First-principles data

1. Mo4Cr3 (I4/mmm), (100) surface, 6.0 Å film: r²SCAN N(E) within ~0.2 eV of EF 1.167 states/eV per atom
2. ZrPd2In (P4/mmm): HSE06 N(E) within ~0.2 eV of EF 0.414 states/eV per atom, mean Fermi speed 4.694 10⁵ m/s
3. TaH2, (111)-oriented slab, about 10 Å thick, with O for the outermost H: MS-B86bl N(E) within ~0.2 eV of EF 0.423 states/eV per atom
4. YPd2ZnGa2 (P-3m1), (11-20) facet, 6.4 Å film: r²SCAN (remark: doubtful) N(E) within ~0.2 eV of EF 0.515 states/eV per atom
5. Ti2V3C4 (C2/m), (001) surface, 12.7 Å film: HISS N(E) within ~0.2 eV of EF 0.327 states/eV per atom
6. kotulskite (PdTe) (P63/mmc): r²SCAN N(E) within ~0.2 eV of EF 0.473 states/eV per atom, mean Fermi speed 5.960 10⁵ m/s
7. TiTaWAl (F-43m), (110) facet, 4.5 Å film: r²SCAN N(E) within ~0.2 eV of EF 1.036 states/eV per atom
8. Sc5ZrRh4 (P4/mmm), (110) facet, 6.8 Å film: r²SCAN (remark: doubtful) N(E) within ~0.2 eV of EF 0.768 states/eV per atom
9. Ti2Ni2Sn (P4_2/mnm), (100) facet, 13.5 Å film: LDA N(E) within ~0.2 eV of EF 0.739 states/eV per atom
10. Lu5Ir2 (C2/c), (110) facet, 11.6 Å film: BLYP N(E) within ~0.2 eV of EF 0.871 states/eV per atom
11. Mg4ZrZn5 (P4/mmm): TASK (remark: doubtful) N(E) within ~0.2 eV of EF 0.277 states/eV per atom
12. Sr3Au2Sn2 (C2/m), (001) facet, 7.6 Å film: optPBE-vdW N(E) within ~0.2 eV of EF 0.962 states/eV per atom
13. La4InGa2 (R-3m), (10-11) facet, 13.4 Å film: LDA N(E) within ~0.2 eV of EF 0.873 states/eV per atom
14. ordered W0.4Mo0.6, (110)-oriented slab, about 9 Å thick, with Nb for the outermost Mo: r²SCAN N(E) within ~0.2 eV of EF 0.699 states/eV per atom
15. ScTe2 (Immm), (001) facet, 13.5 Å film: BEEF-vdW (remark: doubtful) N(E) within ~0.2 eV of EF 0.537 states/eV per atom
16. Nb5W2 (I4/mmm), (100) facet, 8.0 Å film: r²SCAN N(E) within ~0.2 eV of EF 0.918 states/eV per atom
17. Nb2Au, (100) film, about 8 Å thick, with W for the outermost Nb: GGA-PBEsol (remark: doubtful: the average over energy may be far from the value at the Fermi level itself, and can even change the other way) N(E) within ~0.2 eV of EF 0.830 states/eV per atom
18. CrP (I41md), (100) surface, 6.0 Å film: GGA-PBEsol (remark: doubtful) N(E) within ~0.2 eV of EF 0.720 states/eV per atom, spin polarization near the Fermi level -8.75 %, maximum spin magnetic moment on a single atom 2.343 μ_B
19. Ni2AuInSb (P3m1): r2SCAN-L N(E) within ~0.2 eV of EF 0.404 states/eV per atom
20. VCr5 (Cmmm), (010) facet, 18.0 Å film: LDA N(E) within ~0.2 eV of EF 0.738 states/eV per atom
21. Ag2In (Pnma), (010) surface, 8.4 Å film: r2SCAN+SOC (remark: doubtful) N(E) within ~0.2 eV of EF 0.295 states/eV per atom
22. Ag4CuS2 (R-3m), (0001) facet, 14.2 Å film: LDA N(E) within ~0.2 eV of EF 0.410 states/eV per atom
23. AuCu5 (Cmmm), (100) facet, 3.7 Å film: rMS-RPBEl N(E) within ~0.2 eV of EF 0.310 states/eV per atom
24. CoNi2Zn (R-3m), (10-10) facet, 3.6 Å film: r²SCAN N(E) within ~0.2 eV of EF 0.707 states/eV per atom, spin polarization near the Fermi level -53.06 %, maximum spin magnetic moment on a single atom 2.212 μ_B